Computed values

gas-phase reaction SO2Cl2 → SO2Cl + Cl
functional: a collision-limit estimate on ωB97M(2)//PBE0-D3(BJ)
remark: not checked against measurements
log10 of an upper bound on the high-pressure rate constant in s⁻¹ (200 °C): -9.7
log10 of an upper bound on the high-pressure rate constant in s⁻¹ (300 °C): -5.0
log10 of an upper bound on the high-pressure rate constant in s⁻¹ (400 °C): -1.6

gas-phase reaction GeH2(NMe2)2 → GeH(NMe2)2 + H
functional: a collision-limit estimate on CCSD(T)//PBE0-D3(BJ)
remark: not checked against measurements
log10 of an upper bound on the high-pressure rate constant in s⁻¹ (200 °C): -20.6
log10 of an upper bound on the high-pressure rate constant in s⁻¹ (300 °C): -14.0
log10 of an upper bound on the high-pressure rate constant in s⁻¹ (400 °C): -9.3

gas-phase reaction Co(CO)2(NO)(py) → Co(CO)(NO)(py) + CO, py: pyridine
functional: a collision-limit estimate on r2SCAN-D4//PBE0-D3(BJ)
remark: not checked against measurements; the functionals disagree widely; the program warned about an electronic state
log10 of an upper bound on the high-pressure rate constant in s⁻¹ (200 °C): -0.3
log10 of an upper bound on the high-pressure rate constant in s⁻¹ (300 °C): 2.9
log10 of an upper bound on the high-pressure rate constant in s⁻¹ (400 °C): 5.2

the gas-phase reaction Hf(OtBu)4 → Hf(OtBu)3 + OtBu
functional: a collision-limit estimate on ωB97M(2)//PBE0-D3(BJ)
remark: not checked against measurements
log10 of an upper bound on the high-pressure rate constant in s⁻¹ (200 °C): -35.9
log10 of an upper bound on the high-pressure rate constant in s⁻¹ (300 °C): -26.1
log10 of an upper bound on the high-pressure rate constant in s⁻¹ (400 °C): -19.3

gas-phase reaction SeMe(NiPr2) → SeMe + NiPr2
functional: a collision-limit estimate on ωB97M-V//PBE0-D3(BJ)
remark: not checked against measurements
log10 of an upper bound on the high-pressure rate constant in s⁻¹ (200 °C): -1.6
log10 of an upper bound on the high-pressure rate constant in s⁻¹ (300 °C): 2.0
log10 of an upper bound on the high-pressure rate constant in s⁻¹ (400 °C): 4.6

gas-phase reaction Si(allyl)Me3 → SiMe3 + allyl
functional: a collision-limit estimate on ωB97M-V//PBE0-D3(BJ)
remark: not checked against measurements
log10 of an upper bound on the high-pressure rate constant in s⁻¹ (200 °C): -17.4
log10 of an upper bound on the high-pressure rate constant in s⁻¹ (300 °C): -11.1
log10 of an upper bound on the high-pressure rate constant in s⁻¹ (400 °C): -6.6

the gas-phase reaction Cr(CO)5(NMe3) → Cr(CO)5 + NMe3
functional: a collision-limit estimate on PBE0-D3(BJ)
remark: not checked against measurements
log10 of an upper bound on the high-pressure rate constant in s⁻¹ (200 °C): 6.2
log10 of an upper bound on the high-pressure rate constant in s⁻¹ (300 °C): 8.5
log10 of an upper bound on the high-pressure rate constant in s⁻¹ (400 °C): 10.2

the gas-phase reaction ReO3(NH2) → ReO3 + NH2
functional: a collision-limit estimate on r2SCAN-D4//PBE0-D3(BJ)
remark: not checked against measurements
log10 of an upper bound on the high-pressure rate constant in s⁻¹ (200 °C): -24.6
log10 of an upper bound on the high-pressure rate constant in s⁻¹ (300 °C): -17.2
log10 of an upper bound on the high-pressure rate constant in s⁻¹ (400 °C): -12.0